Computed values

An In atom (bonded to 6 O at 2.07 to 2.55 Å) in amorphous mixed oxide of indium, gallium and zinc in the atomic proportions 4:1:1 (defect-free, melt-quenched sample 4) was studied in HSE06 on r²SCAN geometries (remark: such values missed their lab check, which had only other elements; a learned potential made the glass), where its C_Q(¹¹⁵In) equals -197 MHz.

The reaction OH* + EtSH → SEt* + H2O (EtSH = ethanethiol) on methylated a-SiO2 slab modeling SiOCH, bearing 2.8 Si-CH3 groups and 1.4 OH groups per nm² (in-plane cell area 1.45 nm²) was studied in ωB97M-V//r²SCAN+rVV10 with a CCSD(T) cluster correction (remark: r2SCAN+rVV10 missed its lab check on barriers; one patch of a glass that a learned potential made; the slab may have a lower form), where its ETS − E(separated reactants) equals 1.28 eV.